DFT results

We ran LDA on trigonal Co1 Cu1 Ir1 Rh1 (P3m1) and found that its E_form is 0.08 eV/atom.
We ran HSE06 on monoclinic Cu1 K2 Na2 Pd1 S4 (Cm) (remark: doubtful: it includes the strain energy of another functional's geometry) and found that its E_form is -0.88 eV/atom.
We ran PET-OMat-S (machine-learned potential) on LiZrPdAl (P-43m) and found that its E_form is -0.51 eV/atom.
When tetragonal V7 Zn1 (I4/mmm) is calculated with PET-OMat-S (machine-learned potential), the E_form is 0.03 eV/atom.
We ran r2SCAN on monoclinic Ce1 O4 W1 (C2/c) (remark: doubtful: it includes the strain energy of another functional's geometry) and found that its E_form is -2.88 eV/atom.
We ran HSE06 on orthorhombic Fe8 Mn1 Ni1 Pd2 (Pmm2) (remark: doubtful: the cell isn't fully relaxed) and found that its E_form is -0.10 eV/atom.
We ran LAK on trigonal S3 Se1 Ta1 W1 (P3m1) (remark: doubtful: it includes the strain energy of another functional's geometry) and found that its E_form is -0.92 eV/atom.
When triclinic O11 Sc4 Ta2 (P1̄) is calculated with PBEsol, the E_form is -3.37 eV/atom.
We ran PBEsol on monoclinic Cd5 S4 Se1 Te1 Zn1 (Pm) and found that its E_form is -0.57 eV/atom.
When monoclinic As1 I1 Te1 (C2/m) is calculated with SCAN (remark: doubtful: it includes the strain energy of another functional's geometry), the E_form is -0.20 eV/atom.
We ran PBEsol on orthorhombic O1 Se2 Si1 Sr1 (P2₁2₁2₁) and found that its E_form is -1.83 eV/atom.
We ran rVV10 on triclinic C₁₀H₇Sb₃ (P1̄) and found that its E_form is 0.29 eV/atom.
We ran MS0 on cubic Cd1 Ge1 Mg1 (F4̄3m) and found that its E_form is -0.10 eV/atom.
When Cu2HgGeSe2Te2 (C2) is calculated with SG4 (remark: doubtful: it includes the strain energy of another functional's geometry), the E_form is -0.12 eV/atom.
When Sn3Ta2SSe9 (P3m1) is calculated with TM (remark: doubtful: it includes the strain energy of another functional's geometry), the E_form is -0.57 eV/atom.
We ran r2SCAN on trigonal N4 Sc2 Zr3 (P3̄m1) and found that its E_form is -1.90 eV/atom.
When rhombohedral Ba2 Bi1 I1 (R3̄m) is calculated with r2SCAN, the E_form is -1.65 eV/atom.
When tetragonal Ag6 Al1 Ni1 (P4/mmm) is calculated with LDA (remark: doubtful: it includes the strain energy of another functional's geometry), the E_form is 0.05 eV/atom.
When tetragonal Cd1 Hg2 Te4 Zn1 (I4̄) is calculated with LDA (remark: doubtful: it includes the strain energy of another functional's geometry), the E_form is -0.26 eV/atom.
When rhombohedral Cd1 K3 P2 Rb1 (R3m) is calculated with rSCAN, the E_form is -0.43 eV/atom.
When trigonal Se2 Te2 W1 Zr1 (P3̄m1) is calculated with OFR2 (remark: doubtful: it includes the strain energy of another functional's geometry), the E_form is -0.53 eV/atom.
When rhombohedral Ba1 O8 Pb2 Ta2 (R3m) is calculated with r2SCAN, the E_form is -2.55 eV/atom.
When tetragonal Cu3 Nb1 O4 (I4̄2m) is calculated with MS1, the E_form is -1.22 eV/atom.
When Au2In2Sb (P-3m1) is calculated with PET-OMAD-S (machine-learned potential), the E_form is -0.12 eV/atom.